First-principles data

1. wurtzite aluminum nitride, osmium substituting for aluminum, charge +2, spin 1/2, about Cs symmetry, nucleus: N with 1 Os at 1.94 Å and 3 Al at 1.94 to 1.95 Å, 1.94 Å from the atom with the most spin: HSE06 (remark: the sign means little, as η is near 1) ¹⁴N nuclear quadrupole coupling constant -2.35 MHz, EFG asymmetry parameter η 0.97